Calculated properties

gas-phase dissociative ionization e⁻ + AlMe2(hmds) → AlMe2 + hmds⁺ (rearranged) + 2 e⁻, hmds: bis(trimethylsilyl)amido | PBE0-D3(BJ)//ωB97X-D3(BJ) (remark: not checked against measurements) | reaction threshold energy from thermochemistry at 0 K 10.31 eV
gallium antimonide, hydrogen–vacancy complex (H_{i}–Vac_{Ga}), charge -2, atom: Sb with 3 Ga at 2.63 to 2.64 Å, 2.3 Å from the defect | PBEsol ΔSCF on r2SCAN geometries (remark: such values missed their lab check, which had only other elements; one k-point can split like atoms by about 0.3 eV) | Sb 3d XPS chemical shift relative to the defect-free host -0.83 eV
3-atom manganese nucleus on the clean distorted cubic TaN(100) surface, lowest-lying isomer found, unreacted with the support | r2SCAN+rVV10 (remark: this method missed its lab check; a much lower form may have been missed; rests on an intact structure that is metastable against reacting with the surface; the slab's magnetism may be an artefact; a soft, vacancy-free slab, unlike the real crystal) | per-atom dissociation energy of the supported cluster into isolated adatoms 0.53 eV
W-O bond breaking by HF(aq) in WO3 modeled as a WO2(OH)-OWO2OH cluster, 2 added explicit waters, c(etchant) = 1 mol/L, via initial addition of the new group to the metal | LC-ωPBE-D3(BJ)/SMD//B3LYP-D4 (remark: this method missed its lab check; the change with temperature is unreliable; a lower path may exist; rough, as its top isn't a saddle; the metal has fewer neighbors than in many solids, so may react far more easily than its film; the metal may hold too few waters; ωB97M-V's barriers on metals are below measured ones; forms with a further bridge, which can be much lower, were left out) | log10 of the Eyring rate constant per bond (s⁻¹) at 80 °C and 1 M etchant 5.9
breaking of the Si-C bond by H2O attack on Si(OH)3-CH3 (a molecular model of low-k organosilicate) in aqueous media, 6 extra explicit water molecules, water only, dissociative route | ωB97M-V/SMD//B3LYP-D4 (remark: this method missed its lab check) | G_rel of the reactant complex (RC) at 25 °C, with the infinitely separated reactants set to zero 9.7 kJ mol⁻¹ | Gibbs energy of the first transition state relative to the separated reactants (Si-C breaks and 3 H transfers, 25 °C) 197.7 kJ/mol | Gibbs free energy of the intermediate (bond cleaved, nothing in its place) relative to the separated reactants at 25 °C 117.9 kJ mol⁻¹ | relative Gibbs energy of the post-reaction complex (25 °C, separated reactants as zero) -76.6 kJ mol⁻¹
SiO2(101) (α-cristobalite, 4.9 single silanols/nm²), band of the O-H stretch of OH bonded to Hf (one mode per cell) at the reacting site after the step Hf-O-H* + GaMe3 → Hf-O-GaMe2* + CH4 (earlier: HfCl4 binds at O-H and loses Cl as HCl, then H2O replaces the grafted group's Cl with OH, releasing HCl (three times)), simulation cell of 1.6 nm² | rev-vdW-DF2 (remark: not checked against measurements; the product may have lower forms) | out-of-plane IR intensity per cell 5.3 km/mol
bare Co(0001), ordered monolayer of the phosphonic acid C12H11O3P (R-PO(OH)2 → RPO3H* + ½ H2, R = biphenyl-4-yl), 3.17 molecules per nm², 1 per cell | optB88-vdW on rev-vdW-DF2 geometries (remark: this kind of calculation missed its lab check; such changes were mostly too negative; noisy by about 0.05 eV) | work function change upon coating -1.54 eV
a-GaZnO (Ga:Zn = 2:1), Ga atom (with a share of the trapped electrons; neighbours O at 1.88, 1.98 and 2.03 Å; nearest metal Ga at 2.43 Å; 1.42 Å from the defect) at an O vacancy (charge 0; the missing O was bonded to 2 Ga and 1 Zn; nearest metals Ga at 1.4 Å, Ga at 1.7 Å, Zn at 2.3 Å, Ga at 3.1 Å and Ga at 3.1 Å) | LAK on r2SCAN geometries (remark: such values missed their lab check; a learned potential made the glass) | gallium-71 quadrupolar coupling C_Q -33.4 MHz | electric field gradient asymmetry parameter 0.60
a-InGaO (In:Ga = 1:1), O atom (bonded to 1 In and 1 Ga; to 1 In and 2 Ga without the defect; 2.92 Å from the defect) at an O vacancy holding two H (charge +2; as one H on metal and a hydroxyl; the missing O was bonded to 2 In and 1 Ga; nearest metals Ga at 1.8 Å, In at 2.3 Å, In at 2.9 Å, In at 3.7 Å and Ga at 3.7 Å) | LAK on r2SCAN geometries (remark: such values missed their lab check; a learned potential made the glass) | oxygen-17 quadrupolar coupling C_Q -4.91 MHz
silicon, selenium–platinum complex (Se_{Si}–Pt_{Si}), charge +1, spin 1/2, about C1 symmetry, nucleus: Si with 4 Si at 2.35 to 2.36 Å, 3.87 Å from the atom with the most spin | PBEsol on HSE06 geometries (remark: sensitive to the k-mesh) | site spin magnetisation (Voronoi-cell integration) 0.026 electrons
gas-phase dissociative electron attachment e⁻ + BCpMe2 → BCpMe⁻ + CH3 | B2GP-PLYP-D3(BJ)//ωB97X-D3(BJ) (remark: not checked against measurements) | reaction threshold energy from thermochemistry at 0 K 3.03 eV
AlH3(N(CH3)3)* → AlH3* + N(CH3)3* on Al/Ru-terminated RuAl(110) | RPBE//rev-vdW-DF2 (remark: it probably has a faster way to split) | E_TS − E_IS, with the adsorbed reactant as initial state 0.67 eV | E_TS relative to the gas-phase reactant -2.06 eV
aqueous reaction Al(OH)2(H2O)-OSi(OH)3 + HF (Al–O cleavage, Al silicate cluster model), 3 added explicit waters, c(etchant) = 1 mol/L, via initial addition of the new group to the metal | r2SCAN-D4/SMD//B3LYP-D4 (remark: this method missed its lab check; includes the metal's uptake of water; the metal may hold too few waters; forms with a further bridge, which can be much lower, were left out) | relative Gibbs energy of the post-reaction complex (25 °C, separated reactants as zero) -43.2 kJ mol⁻¹
HfI4(ads) on HfSi(210) (Si-term., b < c < a) | detailed balance with unit sticking on rev-vdW-DF2 (remark: this method missed its lab check on binding energies) | base-10 logarithm of the desorption rate constant in s⁻¹ at 200 °C -17.8 | base-10 logarithm of the desorption rate constant in s⁻¹ at 300 °C -11.7 | base-10 logarithm of the desorption rate constant in s⁻¹ at 400 °C -7.4
β-Si3N4(0001) with 6.0 NH2 and 6.0 NH per nm², etch step (*N)2TiF2 + HF(g) + H2O(g) → (*N)TiF3 + *NH + H2O(g) (HF breaking the Ti-N back bond, with H2O as the proton's relay; once the site has reacted with 1 HF; Ti in place of the reacting Si atom; the site also has a dative bond to *NH2), 1.50 nm² cell | rev-vdW-DF2//r2SCAN+rVV10 (remark: not checked against measurements; a better way to the gas may need less) | product desorption energy 0.49 eV
ordered Hf0.5Zr0.5O2 [Pc], scandium–fluorine complex (Sc_{Hf}–F_{O}), polar orthorhombic phase, Hf and Zr in alternate (001) planes, charge -1, spin 1/2, on the O site with 2 Hf and 1 Zr at a mean 2.11 Å, about C1 symmetry, nucleus: Zr with 6 O at 2.08 to 2.27 Å and 1 F at 2.34 Å, with the most spin | DD-PBE0 on HSE06 geometries | site spin magnetisation (Voronoi-cell integration) 0.459 electrons